Calculated properties

Ir(EtCp)(chd) adsorbed on Ir(211) precovered with 7.7 NH per nm², 1.82 nm² cell, chd: 1,3-cyclohexadiene; optB88-vdW//rev-vdW-DF2 (remark: the same calculation in rev-vdW-DF2 missed its lab check on clean surfaces; an adsorbate's ring lies on the surface, and has nearly left its metal; it binds differently on the clean surface); change in adsorption energy from the clean surface (positive if weaker): 3.01 eV
a 3-atom Ni cluster on Si(111), with one H on each top Si atom, lowest form found, including any reaction with the surface; rev-vdW-DF2 (remark: the same calculation in r2SCAN+rVV10 missed its lab check; an atom lies within the surface; it reacts with the surface, and a lower structure may well be missing); energy per atom relative to the bulk metal: 0.69 eV
amorphous In2O3, O atom (bonded to 4 In; 3.12 Å from the defect) at an O vacancy holding two H (charge 0; as two H on metals; the missing O was bonded to 4 In; nearest metals In at 2.1 Å, In at 2.2 Å, In at 2.4 Å, In at 2.9 Å and In at 3.9 Å); r²SCAN (remark: such values missed their lab check; a learned potential made the glass); quadrupole coupling C_Q of ¹⁷O: 3.74 MHz; field-gradient asymmetry η: 0.65
VSi2 (P6222), Br_{i} diffusion, at rest Br takes a site of Si and pushes that atom out, in the fastest direction, within the (001) plane, under 1 bar each of HBr and H2, as if the solution stayed dilute and no compound formed; r²SCAN + harmonic transition-state theory (remark: not checked against measurements; the lowest interstitial has a host atom off its site, which may take a high barrier to reach; in the undisturbed crystal it would dissolve less, bind to vacancies much more strongly and perhaps move faster; the small cell strains the saddle, raising its energy); log10 of the permeability in atoms/(m s) (100 °C): -123.0; log10 of the permeability in atoms/(m s) (400 °C): -60.9; log10 of the permeability in atoms/(m s) (800 °C): -32.1
interstitially incorporated H in amorphous In–Ga–Sn–Zn–O (atomic ratio In:Ga:Sn:Zn = 2:1:1:2), 145-atom sample no. 2; r²SCAN + transition-state theory (remark: a learned potential made the glass; the activation energy is too high, to judge by measurements on In-Ga-Zn oxides); log10 of the defect's diffusivity in cm²/s (charge +1, at 100 °C): -18.6; log10 of the defect's diffusivity in cm²/s (charge +1, at 200 °C): -14.9; log10 of the defect's diffusivity in cm²/s (charge +1, at 300 °C): -12.5; log10 of the defect's diffusivity in cm²/s (charge +1, at 400 °C): -10.8
the aqueous cleavage of the Si-N bond of Si(OSiH3)2(NH2)-NHSiH3 (a cluster model of silicon oxynitride) by two HF, 3 further explicit waters, etchant at 1 mol/L, its parts already together, associative path; ωB97M-V/C-PCM//B3LYP-D4 (remark: this method missed its lab check; in ωB97M-V/SMD it lies below a neighboring minimum, so is no barrier from that side); Gibbs energy of the third transition state relative to the separated reactants (Si-F forms, 25 °C): -4.8 kJ/mol; Gibbs energy of the fourth transition state relative to the separated reactants (Si-N breaks, 25 °C): -51.2 kJ/mol
bare tetragonal SrTiO3(001), SrO-ended, ordered monolayer of the sulfonic acid C12H26O3S (R-SO3H → RSO3* + H*, R = dodecyl, H* on a surface anion), 3.3 molecules per nm², 1 per cell; BEEF-vdW on rev-vdW-DF2 geometries (remark: this kind of calculation missed its lab check; such changes were mostly too negative); change in work function on coating (the step in the vacuum level, with no band bending): 1.28 eV
alpha-quartz SiO2, vacancy–C complex (V_{O}–C_{Si}), net spin 0 μB at charge 0 and 1 μB at charge -1, in a metastable form at charge -1; DD-r²SCAN (remark: from an extrapolated curve; such barriers missed their lab check, and real ones can be far lower); classical capture barrier from the configuration-coordinate curves (electron capture at charge 0): 0.07 eV; Marcus capture barrier (electron capture at charge 0): 0.05 eV
Ti-doped polar orthorhombic Hf0.25Zr0.75O2 (Pca2₁) with Ti on 3.12% of cation sites, stress-free, one quasi-random Zr24Hf7TiO64 cell, uniform polarization reversal with oxygen crossing the cation planes, through Pbcm; r²SCAN+rVV10; volume per cation site (at the transition state): 32.73 Å³; theoretical band gap (at the transition state): 3.60 eV
SiI3(ads) → SiI2(ads) + I(ads) on hexagonal MoSi2(10-11) (Si termination); RPBE//rev-vdW-DF2 (remark: not checked against measurements; the surface itself rearranges; an adsorbate has partly split); reaction energy (each species adsorbed separately): -0.80 eV
the reactant complex of the gas-phase protolysis Al(CH3)2Cl + CH3CH(CH3)OH → Al(CH3CH(CH3)O)(CH3)Cl + CH4, singlet; ωB97X-D3(BJ); Al-C distance (bond that the reaction breaks): 1.96 Å; Al-C Mayer bond order (bond that the reaction breaks): 1.06; H-O distance (bond that the reaction breaks): 0.97 Å; H-O Mayer bond order (bond that the reaction breaks): 0.93; Al-O distance (bond that the reaction forms): 1.96 Å; Al-O Mayer bond order (bond that the reaction forms): 0.48
β-Si3N4(0001) with 6.0 OH and 6.0 NH per nm², Si atom (bonded to 3 Cl and Si) of intact adsorbed Si2Cl6, coverage 0.67 per nm²; r²SCAN ΔSCF on r²SCAN+rVV10 geometries (remark: not checked against measurements; the surface is metastable, as it has a lower form; partly dissociated, with a bond stretched by over 18%; a bond of the surface opens); core-level Si 2p3/2 binding-energy shift (relative to Si bonded to 3 Cl and Si in gaseous Si2Cl6): -1.08 eV; initial-state part of the Si 2p3/2 shift (relative to Si bonded to 3 Cl and Si in gaseous Si2Cl6): -0.20 eV; final-state (screening) part of the Si 2p3/2 shift (relative to Si bonded to 3 Cl and Si in gaseous Si2Cl6): -0.88 eV
inward diffusion of N at the Pt(111) surface, the most weakly bound atom of an adsorbed layer of 10.6 N atoms/nm² (5 per cell), with the others left on the surface, from its most stable site on the surface to that up to 2.15 Å deep; r²SCAN+rVV10 on rescaled rev-vdW-DF2 geometries (remark: not checked against measurements; metastable, as a structure with two adatoms bonded lies lower); overall barrier (without zero-point energy): 1.64 eV
amorphous phase of In-Ga-Zn-O with 2:1:2 cation stoichiometry, O atom (bonded to 4 In; 3.89 Å from the defect) at interstitial H (charge +1; as a hydroxyl; nearest metals In at 2.6 Å, In at 2.7 Å, Ga at 2.7 Å, In at 2.8 Å and In at 3.0 Å); r²SCAN (remark: not checked against measurements; a learned potential made the glass; without the cell's charged background, about 0.2 eV higher per unit of positive charge; with the core hole its sign may differ); initial-state O 1s binding-energy shift (relative to its element's mean in the defect-free film): 0.03 eV; initial-state O 1s binding-energy shift (relative to the same atom without the defect): 0.17 eV
WC (P-6m2), Ir diffusion by exchange with a vacancy, on C's site, paired with a vacancy of C, rich limits set by the pure elements or spontaneous vacancies, ignoring other compounds; PBEsol on r²SCAN geometries (remark: the same calculation in r2SCAN missed its lab check; diffusion in real samples may be far faster); activation energy of diffusion with equilibrium vacancies (W-rich): 4.65 eV; activation energy of diffusion with equilibrium vacancies (C-rich): 5.14 eV
the reaction H2* → 2 H* on Mo(321) precovered with 10.8 O per nm², 1.11 nm² cell; rev-vdW-DF2; zero-point correction to the forward barrier: -0.08 eV
α-Al2O3, vacancy–Ga complex (V_{O}–Ga_{Al}), net spin 1 μB at charge -1 and 0 μB at charge -2; HISS (remark: such values missed their lab check); emission width at 0 K (hole capture at charge -2): 0.65 eV
the reaction Si3H8* → SiH3SiH2* + SiH3* on Ru/Si-terminated CsCl-type RuSi(110) precovered with 3.1 PF3 per nm², 0.97 nm² cell; harmonic transition-state theory on optB88-vdW//rev-vdW-DF2 (remark: the same calculation in rev-vdW-DF2 missed its lab check on clean surfaces' barriers; an adsorbate has partly split; the saddle has no imaginary mode on a rigid slab; the barrier may be too low, as DFT didn't follow the whole path); log10 of the backward rate constant in s⁻¹ (300 °C, per site at unit coverages): -4.6
ruthenium (0001) bearing a complete H adlayer in the fcc positions, surface Ru atom (bonded to 2 H and 9 Ru; level with the adsorbate-free surface's top heavy atom) beside reacted SiH2(NHtBu)2 (turned into C8H23N2Si (with H from the slab, on Ru)), coverage 0.63 per nm²; r²SCAN on r²SCAN+rVV10 geometries (remark: other products may be lower); Bader charge of Ru (ground state): 0.08 e; Bader charge of Ru (with the core hole, counting its charge): -0.23 e
amorphous Ta2O5 with 4.7 OH per nm², Al atom (in AlCl2; bonded to 2 Cl, and to 3 O of the surface) of the adsorbed product of the step O-H* + AlCl3 → O-AlCl2* + HCl, coverage 0.79 per nm²; HSE06 ΔSCF on r²SCAN+rVV10 geometries (remark: not checked against measurements; one small patch, and a learned potential made the glass; the surface is metastable, as it has a lower form; the product may have lower forms); core-level Al 2p3/2 binding-energy shift (relative to Al bonded to 3 Cl in gaseous AlCl3): -3.44 eV
reaction Ru(dmbd)(CO)2* → Ru(dmbd)(CO)* + CO* on Al/Ru-terminated RuAl(110), dmbd: 2,3-dimethylbutadiene; RPBE//rev-vdW-DF2 (remark: this method puts whole depositions too far uphill); reaction energy (each species adsorbed separately): -0.67 eV
the aqueous conversion of [Sc(C6H5O2)(H2O)6]²⁺ (pentagonal bipyramidal, singlet, ligand bound by 1 phenolic O, protonated at phenolic O) to [Sc(C6H5O2)(H2O)5]²⁺ (octahedral, singlet, ligand bound by 1 phenolic O, protonated at phenolic O), balanced by liquid water; ligand, in any protonation state: catecholate; ωB97M-V/SMD//B3LYP-D4 with no outer waters (remark: not checked against measurements); standard Gibbs energy change at 25 °C: -8.1 kJ/mol
reaction Al(N(CH3)2)(Me-amd)* → Al(N(CH3)2)* + Me-amd* on Al-terminated NiAl(100), Me-amd: N,N'-dimethylacetamidinate; r²SCAN+rVV10//rev-vdW-DF2 (remark: the same calculation in rev-vdW-DF2 missed its lab check); activation barrier from the adsorbed reactant: 0.86 eV
amorphous phase of In-Ga-Zn-O with 1:3:6 cation stoichiometry, Zn atom (with a share of the trapped electrons; neighbours O at 1.99, 2.03 and 2.15 Å; nearest metal Zn at 2.41 Å; 2.61 Å from the defect) at interstitial H (charge -1; as a hydroxyl; nearest metals Zn at 2.6 Å, Zn at 2.6 Å, Zn at 2.6 Å, Ga at 2.6 Å and Zn at 2.8 Å); LAK ΔSCF on r²SCAN geometries (remark: not checked against measurements; a learned potential made the glass; it may ionize in a larger cell; metals trap two of the electrons, and in HSE06 such forms are almost never as stable as charge +1; includes a lasting rearrangement of the glass; without the cell's charged background, about 0.2 eV higher per unit of positive charge); core-level Zn 2p binding-energy shift (relative to its element's mean in the defect-free film): -0.02 eV
amorphous In-Ga mixed oxide with a molar In-to-Ga ratio of 1:5, O atom (neighbours Ga at 1.87 Å (which has 5 O), Ga at 1.97 Å (4 O), In at 2.03 Å (6 O); 3.56 Å from the defect) at an O vacancy (charge 0; the missing O was bonded to 4 Ga; nearest metals Ga at 1.9 Å, Ga at 1.9 Å, Ga at 2.4 Å, Ga at 2.8 Å and Ga at 3.1 Å); r²SCAN with a full core hole (remark: such values missed their lab check; a learned potential made the glass; includes a lasting rearrangement of the glass); shift of the onset of the O K-edge absorption (relative to the same atom without the defect): -0.96 eV; shift of the centroid of the O K-edge absorption (relative to the same atom without the defect): 0.21 eV
gaseous ZrCl(OH), name: chloro(hydroxo)zirconium; binary-encounter-Bethe (BEB) theory on G0W0 levels//ωB97X-D3(BJ) (remark: not checked against measurements; a ground state's spin is unsure); electron-impact ionization rate coefficient (Maxwellian electrons, kT = 2 eV): 1.1e-15 m³/s; electron-impact ionization rate coefficient (Maxwellian electrons, kT = 3 eV): 5.6e-15 m³/s; electron-impact ionization rate coefficient (Maxwellian electrons, kT = 5 eV): 2.5e-14 m³/s; electron-impact ionization rate coefficient (Maxwellian electrons, kT = 10 eV): 1e-13 m³/s
non-crystalline InGaZnO4 formed by cooling at 3 kelvin per picosecond, In atom (with a share of the trapped electrons; neighbours O at 2.07, 2.12 and 2.13 Å; nearest metal In at 2.86 Å; 1.89 Å from the defect) at an O vacancy (charge 0; the missing O was bonded to 2 In and 2 Zn; nearest metals In at 1.9 Å, In at 1.9 Å, Zn at 2.2 Å, Zn at 2.3 Å and Ga at 3.4 Å); LAK on r²SCAN geometries (remark: such values missed their lab check, which had only other elements; a learned potential made the glass); quadrupole coupling C_Q of ¹¹⁵In: 236 MHz; field-gradient asymmetry η: 0.85
the gas-phase reaction Hf(SiMe3)(OMe)3 → Hf(OMe)3 + SiMe3; a collision-limit estimate on r²SCAN-D4//PBE0-D3(BJ) (remark: not checked against measurements); log10 of an upper bound on the high-pressure rate constant in s⁻¹ (200 °C): -7.3; log10 of an upper bound on the high-pressure rate constant in s⁻¹ (300 °C): -2.6; log10 of an upper bound on the high-pressure rate constant in s⁻¹ (400 °C): 0.7
clean TiN(100) surface, C atom (bonded to 3 H and Zn; one of 2 alike) of intact adsorbed ZnMe2, coverage 0.86 per nm²; PBEsol ΔSCF on r²SCAN+rVV10 geometries (remark: its lab check passed, but had no case like this; the hole is probably overscreened in this small cell); core-level C 1s binding energy (from the Fermi level, calibrated to one measured line): 284.43 eV
monoclinic HfO2 (P21/c), Nb–Lu complex (Nb_{Hf}–Lu_{Hf}), charge +1, spin 1/2, about C1 symmetry, nucleus: Nb with 7 O at 1.89 to 2.25 Å, part of the defect, 3.7 Å from the atom with the most spin; DD-PBE0 on HSE06 geometries; net spin on the atom (in its Voronoi cell): -0.002 electrons
fluorite CaF2, vacancy–La complex (V_{F}–La_{Ca}), in its lowest form at each charge; r²SCAN (remark: not checked against measurements); lowest principal value of the elastic dipole (positive if it expands the crystal) (charge 0): 7.4 eV; middle principal value of the elastic dipole (positive if it expands the crystal) (charge 0): 7.4 eV; highest principal value of the elastic dipole (positive if it expands the crystal) (charge 0): 7.7 eV
reaction AlH3* + CuCl* → AlH3Cl* + Cu* on θ-CuAl2(101); non-spin-polarized r²SCAN+rVV10//rev-vdW-DF2 in VASP (remark: the same calculation in rev-vdW-DF2 missed its lab check; these minima needn't be the lowest); forward barrier from the local minimum just before the transition state: 0.256 eV; reverse barrier from the local minimum just after the transition state: 0.006 eV